Calculated properties

BaPbAl₄Te₈ (P422), under biaxial strain of -1.5% in the (001) plane
functional: PBE
relative change in the (001) interplanar spacing: 0.642 %